Crystal & Space group & System & Functional & Result \\
\hline
MgPtPd2 & P4/mmm & - & SOGGA11 & minimum optical phonon frequency ω_min at the Γ point (imaginary modes negative) 117.3 cm^-1 \\
AlCo2Mn & P4/mmm, No. 123 & - & SevenNet-0 (machine-learned potential) & minimum optical phonon frequency ω_min at the Γ point (imaginary modes negative) 102.3 cm^-1 \\
CSi5 & P-6m2, No. 187 & under uniaxial strain of -3% in the [1-100] direction, other dimensions fixed & GGA-PBEsol & minimum optical phonon frequency ω_min at the Γ point (imaginary modes negative) 59.33 cm^-1 \\
GeNbTi & Ima2, No. 46 & - & MACE-MPA-0 (machine-learned potential) & minimum optical phonon frequency ω_min at the Γ point (imaginary modes negative) 96.61 cm^-1 \\
Cd2MgS4Zn & Pmm2, No. 25 & - & r²SCAN & minimum optical phonon frequency ω_min at the Γ point (imaginary modes negative) 50.29 cm^-1; direction-averaged lattice contribution to the thermal conductivity at 300 K 9.716 W/mK; mean phonon thermal conductivity κ_ph at 300 K, excluding phonon-isotope scattering 10.08 W/mK \\
AcLi2NaP2 & P-3m1, No. 164 & - & MACE-MPA-0 (machine-learned potential) & minimum optical phonon frequency ω_min at the Γ point (imaginary modes negative) 99.91 cm^-1 \\
C4MoNbTa2 & P4/mmm, No. 123 & - & GGA-PBEsol & minimum optical phonon frequency ω_min at the Γ point (imaginary modes negative) 109.6 cm^-1 \\
GaHf2 & I4/mmm, No. 139 & - & PET-OMAD-S (machine-learned potential) & minimum optical phonon frequency ω_min at the Γ point (imaginary modes negative) 127.4 cm^-1 \\